First-principles data

When GaB3NPAs2 [Cm] is calculated with DFT (PBEsol), the min. optical phonon freq. at Γ (imag. as negative) is 157.3 cm-1, the strong optical absorption onset E_onset at 10 μm⁻¹ is 2.519 eV, the reflectivity R(λ = 589 nm) is 34.15 %, the refractive index at a wavelength of 589 nm is 3.797, the extinction coefficient at 589 nm is 0.230 and the refractive index at a wavelength of 193 nm is 2.179.
We ran SevenNet-0 (machine-learned potential) on the scandium ruthenium nickel germanide ScRuNiGe2 [I-4m2] and found that its min. optical phonon freq. at Γ (imag. as negative) is 59.97 cm-1.
We ran PET-MAD-S 1.6 (machine-learned potential) on intermetallic Sr2CdAuZn4 [Pm] and found that its min. optical phonon freq. at Γ (imag. as negative) is 39.71 cm-1.
We ran DFT (PBEsol) on the titanium gallium sulfide Ti6Ga2S [Fm-3m] and found that its min. optical phonon freq. at Γ (imag. as negative) is 110.7 cm-1.
We ran PET-OMat-S (machine-learned potential) on the hafnium vanadium silicide HfVSi [P-62m] and found that its min. optical phonon freq. at Γ (imag. as negative) is 106.2 cm-1.
We ran DFT (PBEsol) on Nb3RuMo4 [P4/mmm] and found that its min. optical phonon freq. at Γ (imag. as negative) is 67.98 cm-1.
We ran PET-OMat-S (machine-learned potential) on intermetallic ZrFeCo4 [F-43m] and found that its min. optical phonon freq. at Γ (imag. as negative) is 111.1 cm-1.
We ran DFT (PBEsol) on Ni2SiGe [Fm-3m] (at 12 GPa) and found that its min. optical phonon freq. at Γ (imag. as negative) is 153.7 cm-1.
When intermetallic La3Mg4Y [P4/mmm] is calculated with SevenNet-l3i5 (machine-learned potential), the min. optical phonon freq. at Γ (imag. as negative) is 40.86 cm-1.
When TiPtSi2 [Pmmm] is calculated with DFT (PBEsol), the min. optical phonon freq. at Γ (imag. as negative) is 56.93 cm-1.
We ran SevenNet-l3i5 (machine-learned potential) on intermetallic Pt2PdFe3 [P3m1] and found that its min. optical phonon freq. at Γ (imag. as negative) is 28.17 cm-1.
When C4H5N3O2 [P1] (at 6 GPa) is calculated with r²SCAN+D3(BJ), the min. optical phonon freq. at Γ (imag. as negative) is 124.7 cm-1.
When the magnesium cadmium beryllium selenide MgCdBe2Se4 [P3m1] is calculated with SevenNet-l3i5+D3(BJ) (machine-learned potential), the min. optical phonon freq. at Γ (imag. as negative) is 20.48 cm-1.
We ran HSE06 hybrid DFT on intermetallic Pt3Au2Ga2 [R-3m] and found that its min. optical phonon freq. at Γ (imag. as negative) is 63.08 cm-1.
When intermetallic Ta4CoW5 [P4/mmm] is calculated with PET-OMat-S (machine-learned potential), the min. optical phonon freq. at Γ (imag. as negative) is 40.21 cm-1.
When intermetallic CoCuAl5 [R3m] is calculated with EAM (force field) (remark: doubtful: it relaxed to a cell whose proportions differ from the given one's by over 8%), the min. optical phonon freq. at Γ (imag. as negative) is 50.88 cm-1.